Calculated properties

We ran r²SCAN on a substitutional H on an O site in amorphous indium hafnium oxide (In/Hf = 5/1) (average over sites) (remark: a learned potential made the glass; not checked against measurements) and found that its reaction energy of H₂ gas with the vacancy to fill it, per H atom, charge 0 empty and +1 filled, Fermi level at the conduction band edge (CBM), negative if favorable is -0.46 eV and its reaction energy of H₂ gas with the vacancy to fill it, per H atom, charge +2 empty and +1 filled, Fermi level at the conduction band edge (CBM), negative if favorable is 0.00 eV.